DFT results

Crystal  System  Method  Remark  Result
P substituting for Sc at the Al3Sc(111)/Ti-terminated TiN(111) coincidence interface  areal solute density 1/0.87 nm⁻², commensurate 1:4 surface cells, θ = 0°, ε(TiN) = -3.4%, -3.4%  RPBE  the same calculation in r2SCAN missed its lab check; an idealized interface, with no sites tried inside the TiN; the conductor would break within itself first  effect of solute on work of separation, per solute atom, Rice-Wang (positive = cohesion-enhancing, negative = embrittling), Al3Sc-side fracture surface carrying the solute 0.88 eV
reaction MoH2(EtCp)2(g) + 7 N2H4(g) → Mo(s) + 14 HCN(g) + 17 H2(g)  -  r2SCAN+rVV10//rev-vdW-DF2  this method missed its lab check, putting depositions too far uphill  ΔE_rxn (electronic) 20.16 eV; reaction free energy at 200 °C with each gas at 1 bar 0.21 eV; reaction free energy at 300 °C with each gas at 1 bar -3.01 eV; reaction free energy at 400 °C with each gas at 1 bar -6.28 eV
α-cristobalite SiO2(101) with 4.9 single silanols per nm²  band of the bend of OH bonded to Si (mixed with the Si-O stretch of OH bonded to Si; motion of the slab's own bonds; 2 modes per cell) at the reacting site after the step O-Hf(C5H5)(NMe2)2* → O-HfH(C5H5)(NMe2)* + MeN=CH2 (earlier: HfCp(NMe2)3 binds at O-H and loses NMe2 as HNMe2), 1.6 nm² cell  r2SCAN+rVV10  such values missed their lab check in r2SCAN+rVV10; the product may have lower forms  lowest harmonic frequency in the band 986 cm^-1; ν̃_harm of the band's highest-wavenumber component 1000 cm^-1; band position in the harmonic approximation with the electric vector perpendicular to the surface 988 cm^-1; IR frequency in the harmonic approximation, with the E-field along the surface 996 cm^-1
scission of surface-bound CCC into surface-bound C2 and a carbon adatom on the Al/Rh termination of RhAl(110)  -  harmonic transition-state theory on r2SCAN+rVV10//rev-vdW-DF2  the same calculation in rev-vdW-DF2 missed its lab check on barriers  lg(k_fwd/s⁻¹) at 200 °C -1.0; lg(k_fwd/s⁻¹) at 300 °C 1.5; lg(k_fwd/s⁻¹) at 400 °C 3.2; 300 °C reverse rate constant per site at unit coverages, log10(k/s⁻¹) 0.5
Co(acac)2* → Co(CH3C(O)CHC(CH2)O)(acac)* + H* on Co(0001)  acac: acetylacetonate  r2SCAN+rVV10//rev-vdW-DF2  this method puts whole depositions too far uphill; its magnetic state may differ from rev-vdW-DF2's; may be bound too weakly, as this method favours another spin  reaction energy with each species adsorbed separately -0.37 eV
amorphous TiO2 with 4.1 OH per nm²  reaction O-H* + MoF6 → O-MoF5* + HF (with that O pulled off the surface in the product's settled form), 1.46 nm² cell  ωB97M-V//r2SCAN+rVV10  not checked against measurements; one patch of a glass that a learned potential made  energy change of reaction from isolated reactants to adsorbed products -0.47 eV; reaction energy from the separated reactants to the separated products -0.05 eV; overall energy change from isolated reactants to isolated products (with annealing of the surface) -1.07 eV; energy of desorption of the volatile product 0.42 eV
the gas-phase dissociative ionization e⁻ + Ir(Me-amd)(CO) → Ir(CO) + Me-amd⁺ (rearranged) + 2 e⁻  Me-amd: N,N'-dimethylacetamidinato  r2SCAN-D4//ωB97X-D3(BJ)  not checked against measurements  thermochemical threshold at 0 K 11.75 eV
amorphous InGaZnO4 surface bearing 6.9 OH groups per nm²  reaction O-H* + HfCl4 → O-HfCl3* + HCl at a full inhibitor layer of butanethiol (bound by BuSH + OH* → C4H9S* + H2O; 5.2 per nm²), less one molecule per cell,, 1.16 nm² slab cell, gas phase at 10 Pa  transition-state theory on HSE06-D3(BJ)//r2SCAN+rVV10  not checked against measurements; from a constrained structure, not a true saddle; one patch of a glass that a learned potential made; the slab has a lower form; the true top may be higher; with estimated vibrations  E_a(from adsorbed state, 250 °C) in the Arrhenius rate law 0.66 eV; log10 of the rate constant from the adsorbed state in s⁻¹ at 250 °C 6.8; log10 of the reactive sticking probability at 250 °C -2.1